WOI2 in Cmce | r2SCAN+rVV10 | ρ_calc: 6.06 g/cc | energy relative to the most stable decomposition products: 128 meV atom⁻¹ | E_coh per atom: 4.34 eV atom⁻¹
Mo3CrRh11Pt in Amm2 | DFT (r2SCAN) | ρ_calc: 12.36 g/cc | energy relative to the most stable decomposition products: 33 meV atom⁻¹
Hf3Si5 in Fdd2 | DFT (r2SCAN) | ρ_calc: 8.61 g/cc | energy relative to the most stable decomposition products: 178 meV atom⁻¹ | E_coh per atom: 5.77 eV atom⁻¹ | electronic density of states at the Fermi level N(E_F): 0.49 per eV per atom
CdBr2Cl3 in P-1 | r2SCAN+rVV10 | ρ_calc: 3.68 g/cc | energy relative to the most stable decomposition products: 51 meV atom⁻¹ | E_coh per atom: 2.08 eV atom⁻¹